First-principles data

1. ScFeCo₂ (Fm-3m): r2SCAN shear modulus 75 GPa, elastic modulus 192 GPa
2. Ca₃AsP₂ (P-62m): HSE06 computed VBM–CBM gap 0.91 eV
3. AgCu₄Hg₈Ga₃S₁₆ (I-4): HSE06 computed VBM–CBM gap 0.00 eV
4. CdAl₄As₄S (R3m): HSE06 with spin-orbit coupling where it matters, at 300 K HSE06 hole DOS mass 0.68 m0
5. V2SiO5 (P-1), ion: Cu, by: interstitial, directions: 1: HSE06 (on a learned potential's structures, which DFT didn't relax again where its forces were small, with any size correction from that potential's own relaxations, and in HSE06's lattice) lowest barrier to long-range interstitial Cu migration with the HSE06 hybrid functional 1.158 eV
6. V2O(AsO4) (C2/m): r2SCAN heat of formation -2.03 eV per atom
7. Sc₃IrO₆ (R-3): HSE06 computed minimum direct band gap 3.87 eV, computed band gap with SOC 3.69 eV
8. orthorhombic CaHfO₃ (Pnma): DD-r2SCANH with spin-orbit coupling computed VBM–CBM gap 7.19 eV
9. hcp Tc (P63/mmc), (20-21) surface: r2SCAN surface energy σ 2.94 J m⁻²
10. Na₃Zn₂O₄ (Pnnm): HSE06 computed VBM–CBM gap 0.00 eV
11. BaTa2O6 (P-31m), (0001) surface: r2SCAN surface energy σ 0.72 J m⁻²
12. LaMoO4 (P21/c): HSE06 volume per atom 13.3 Å³/atom